Calculated properties

r2SCAN+D4 predicts that Li2IBr (R-3m) has a lowest optical phonon frequency of 56 cm⁻¹, a frequency of the highest optical mode at the Γ point (LO–TO splitting included) of 332 cm⁻¹, a total width of the hyperbolic bands of 12 cm⁻¹ and a lowest polar phonon frequency of 56 cm⁻¹.